Simulation summary

## orthorhombic Pr₄O₃I₄ (Pmm2, orthorhombic)
r2SCAN+rVV10 results
electron effective mass parallel to the layers: 0.84 m_0
electron effective mass mn* (density of states): 0.89 m_0
effective conduction band density of states (300 K): 2.1e+19 cm^-3
spacing of the two lowest CBs: 0.80 eV
hole effective mass mh*: 8.0 m_0
mh* (∥ layers): 5.9 m_0

## trigonal KLiPbCl₆ (P312, trigonal)
r2SCAN+rVV10 shifted to the HSE06 gap results
lowest photon energy with direct absorption coefficient α_dir ≥ 1 μm⁻¹: 2.92 eV
calculated absorption edge offset above Eg: 0.06 eV
lowest photon energy with direct absorption coefficient α_dir ≥ 10 μm⁻¹: 3.14 eV
direct absorption coefficient at 589 nm: 0.00 per μm
photovoltaic efficiency limit of a 0.5 μm film from direct optical transitions: 5.4 %

## WMo2Te4Se2 (P3m1)
r2SCAN+rVV10 results
Te 5p electron count per atom (filled states): 4.1
tellurium 5p band centre (filled states only, valence band top at zero): -3.21 eV
Se 4p electron count per atom (filled states): 4.2
selenium 4p band centre (filled states only, valence band top at zero): -3.81 eV

## tetragonal ThRu₂GeSi (I4mm, tetragonal)
r²SCAN results
formation enthalpy: -0.87 eV atom⁻¹

## trigonal Ba₃CoPu₂O₉ (P3̄m1, trigonal)
r2SCAN+U results
electron mass m* in the basal (ab) plane: 21 m_0

## monoclinic NaNO (P2₁/c, monoclinic)
r²SCAN results
N 2p electron count per atom (filled states): 2.9
nitrogen 2p band centre (filled states only, valence band top at zero): -4.70 eV
O 2p electron count per atom (filled states): 4.8
oxygen 2p band centre (filled states only, valence band top at zero): -3.00 eV

## orthorhombic CsCoO₂ (Cmce, orthorhombic)
r2SCAN+U results
remark: elastically unstable
density ρ: 4.80 g/cc

## trigonal AlH₄ (P3̄1m, trigonal)
r2SCAN+rVV10 results
hole effective mass in the ab plane: 2.6 m_0
mh* along c: 6.9 m_0

## tetragonal NaInSnS₄ (I4̄, tetragonal)
r2SCAN+rVV10 results
hull distance: 81 meV atom⁻¹
cohesive energy of the solid: 3.58 eV atom⁻¹
density ρ: 3.47 g/cc
formation energy with SOC: -0.787 eV atom⁻¹
observed: NaInSnS4 (hexagonal): density = 3.102 g/cm³ (calculated from X-ray cell)

## tetragonal BaAu₄Al₈Si (P4mm, tetragonal)
r²SCAN results
avg. Bader vol. (Ba): 24.2 Å³
avg. Bader vol. (Au): 37.2 Å³
avg. Bader vol. (Al): 8.5 Å³
avg. Bader vol. (Si): 29.3 Å³

## monoclinic Ag₃Cu₄F₁₂ (C2/m, monoclinic)
r2SCAN+U results
formation enthalpy: -1.63 eV atom⁻¹

## trigonal CsRbTcI₆ (P312, trigonal)
r2SCAN+rVV10 results
net spin moment: 0.00 μB/atom